formula; space group; case; functional; remark; result
trigonal O4SiTi; P321; nitrogen incorporated on the oxygen sublattice (next to 1 Si and 1 Ti), doped with 4.17% nitrogen; PBE0; -; "computed gap between filled and empty levels 2.638 eV; net spin moment of the cell 1 μB; largest spin moment on one atom 0.587 μB"
orthorhombic ordered Sn0.25Si0.75; Cmcm; neutral silicon-on-tin antisite, periodic cell with 32 atoms; HSE06@PBE; -; "computed widest gap near the Fermi level 0.810 eV; computed gap between filled and empty levels 0.810 eV"
orthorhombic AlInN8Sc6; Pmmm; carbon incorporated on the nitrogen sublattice (next to 1 Al and 5 Sc), doped with 12.5% carbon; DFT (PBE); doubtful; "net spin moment of the cell 0.105 μB; largest spin moment on one atom 0.031 μB"
HfZrGeTiO8; I-4; -; MACE-MPA-0+D3(BJ) (machine-learned potential); -; "elastic constant C11 366.0 GPa; elastic constant C12 163.1 GPa; elastic constant C13 122.2 GPa; elastic constant C33 301.1 GPa; elastic constant C44 38.63 GPa; highest zone-centre vibration of the computed cell 745.2 cm⁻¹"
orthorhombic ordered W0.5Mo0.5N; Imm2; neutral interstitial nitrogen, periodic cell with 32 atoms; DFT (PBE); -; density of states within about 0.4 eV of the Fermi level 0.461 states/eV per atom
delafossite CuLaO2; R-3m; neutral copper vacancy, periodic cell with 32 atoms; DFT (PBEsol); -; "computed widest gap near the Fermi level 2.535 eV; computed gap between filled and empty levels 0.000 eV"
(100) monoclinic CoPdSi2 surface; P2_1; thickness t = 13.9 Å; DFT (PBE); -; density of states within about 0.2 eV of the Fermi level 0.493 states/eV per atom
monoclinic ordered In0.5Al1.5O3; Cm; -; HSE06@PBE; -; computed band gap 4.8 eV